{"formula": "bare monoclinic HfO2(-111)", "case": "ligand transfer O* + MoF6 → O-MoF5* + F*, which hands F to a top Hf atom (originally bonded to 6 O), 1.31 nm² cell", "xc": "r2SCAN+rVV10", "length of the new F-Hf bond in the product [Å]": 1.91, "length of the new Mo-O bond in the product [Å]": 1.74}